Simulation summary

Crystal, Space group, System, experimental value, Functional, Remark, Electron effective mass m* [m_e]
CdBr2, -, "two-dimensional (2D) nanosheet, with the lattice vectors of CdCl2", -, r2SCAN, -, 0.38
Al2GaAs3, "I-4m2, no. 119", +1% (110) biaxial strain, -, SCAN, -, 0.11
BaPbTi2O6, "Pmm2, no. 25", with the lattice vectors of BaPbZr2O6, -, PBEsol, doubtful, 0.90
B1 MgO, -, uniaxially strained by +1.5% along [111], -, PBEsol+D3(BJ), -, 0.34
Sn3S4Se2, -, "sheet, +1.5% uniaxial strain in its plane, at right angles to a shortest lattice vector", -, GLLB-SC, -, 0.39
Al3BN4, "P-43m, no. 215", +3.6% (001) biaxial strain, -, r2SCAN, -, 0.49
In2GaAlO6, P-6m2, -1.5% biaxial strain in the (11-20) plane, -, PBE, -, 0.23
AlLuO3, "P-3m1, no. 164", -, -, PBEsol, -, 0.36
CsGeI2Br, "Pmmm, no. 47", +1% (001) biaxial strain, -, PBE, -, 0.22
GaSc5N6, Amm2, -1.5% biaxial strain in the (001) plane, -, PBEsol, -, 0.46
AsCuS2, P3m1, -, -, WC, doubtful, 0.16
GeSi3, Cm, +2% uniaxial strain along [001], -, SCAN, -, 0.24
BaSrZr2O6, P4/mmm, +0.8% uniaxial strain along [100], -, PBEsol, -, 0.49
Ca3Mn2O7, "Cmcm, no. 63", -1.2% (001) biaxial strain, -, PBEsol, -, 1.12
MgZr2O5, "Cmcm, no. 63", -, -, PBE, -, 1.48
GeSi2N4, "Pm, no. 6", uniaxially strained by -1.6% along [001], -, PBEsol, -, 0.42
cubic KTaO3, -, +0.8% (111) biaxial strain, "unstrained KTaO3 (perovskite, Pm-3m): electron mass 0.8 m_e (density-of-states, Seebeck coefficient)", r2SCAN, doubtful: the result may have an error that comes from the set-up or the analysis, 0.42
ordered CuIn0.75Al0.25O2, "P2/m, no. 10", uniaxially strained by -1% along [001], -, r2SCAN, -, 0.52
ordered Ga0.75Al0.25As0.25P0.5Sb0.25, "Amm2, no. 38", -, -, LDA, -, 0.15
chalcopyrite MgSnAs2, "I-42d, no. 122", -, -, WC, -, 0.04
Rb3Ge3Br2ClI6, "Cm, no. 8", -, -, PBE, -, 0.08
ordered SnS0.25Se0.75, "Pm, no. 6", -, -, rev-vdW-DF2, -, 0.18
ordered InGa0.5Al0.5S3, "R3, no. 146", -, -, PBE, -, 0.09
HfSi2O6, "C222, no. 21", -2.4% (100) biaxial strain, -, WC, -, 0.56
ordered Ga0.75Al0.25P, "Cm, no. 8", -, -, MS2, "doubtful: the k-points may have missed a band edge, or a crossing of bands", 0.39
Ba2CaTi3O9, "Amm2, no. 38", -, -, PBEsol, -, 0.79
Zr3SiO8, "P4/mmm, no. 123", with the lattice vectors of Zr3TiO8, -, r2SCAN, -, 0.33
Hf2TiO6, "P-3m1, no. 164", -, -, PBE, -, 1.99
Ca2TiSnO6, "P4/mmm, no. 123", -, -, BLYP+U, doubtful, 0.78
GeSe, -, two-dimensional (2D) nanosheet, -, PBE, -, 0.32
HfSnO4, Pmma, -3% biaxial strain in the (100) plane, -, r²SCAN+D3(BJ)-ATM, -, 0.74
ordered SrHf0.5Ti0.5O3, "I4/m, no. 87", -, -, PW91, doubtful, 0.79